Crystal  Space group  Functional  net magnetization [μ_B/atom]
NbCrN2  No. 187  DFT-PBE  0.0
HF  No. 63  r²SCAN+rVV10  0.0